DFT results

formula	symmetry	theory	result
monoclinic Ba4SbAsBr2	P2/m, #10	r²SCAN+rVV10	density-of-states mass of conduction electrons 0.93 mₑ; NC (300 K) 2.3e+19 cm⁻³; energy separation to the next conduction band 0.00 eV; effective mass of holes 1.3 mₑ; hole DOS effective mass 2.7 mₑ; Nv at 300 K 1.1e+20 cm⁻³
tetragonal YCuZnGe2	I-4m2, #119	r²SCAN	interband ε2 averaged over 800–2500 nm 25
cubic Li2PtGa	F-43m, #216	r²SCAN	Pt 5d contribution to N(EF) in states per eV per Pt atom 0.30; Ga 4s contribution to N(EF) in states per eV per Ga atom 0.064; Ga 4p contribution to N(EF) in states per eV per Ga atom 0.70
tetragonal Sc2PdCu2	I4/mmm, #139	r²SCAN	calculated energy band gap 0.0 eV
monoclinic Ni6OF11	Cm, #8	r²SCAN+U	largest sphere-integrated spin magnetisation 1.79 Bohr magnetons
tetragonal CaLa2MgO	P4/mmm, #123	r²SCAN+rVV10	avg. Bader vol. (Ca) 16.3 Å^3; avg. Bader vol. (La) 31.1 Å^3; avg. Bader vol. (Mg) 36.3 Å^3; avg. Bader vol. (O) 14.2 Å^3
cubic BaAuGe	P213, #198	r²SCAN	first-neighbor distance r(Au–Ge) 2.53 Å; first-neighbor distance r(Ba–Ge) 3.38 Å
tetragonal ScAl2Ge	P4/mmm, #123	r²SCAN	Vzz(Sc) 0.18 ×10²¹ V/m²; ηQ(Sc) 0.00; size of the Sc NMR quadrupolar coupling CQ 0.970 MHz; highest zero-field quadrupole resonance frequency of the Sc nuclei 0.208 MHz; Vzz(Al) -1.67 ×10²¹ V/m²; ηQ(Al) 0.57